{"compound": "monoclinic hafnium dioxide", "system": "H_{i}-N_{O} pair, charge -1, spin 1/2, on the O site with 3 Hf at a mean 2.08 Å, about C1 symmetry, nucleus: Hf with 7 O at 2.05 to 2.26 Å, 5.71 Å from the atom with the most spin", "method": "PBEsol on HSE06 geometries", "remark": "hardly checked against measurements for such a metal; this charge is never the stable one; the orbital term is left out, and may be large; the isotropic part lacks core polarization", "A_iso(¹⁷⁷Hf) [MHz]": 17.1, "dipolar ¹⁷⁷Hf hyperfine coupling constant T (A∥ = a_iso + 2T) [MHz]": -0.52}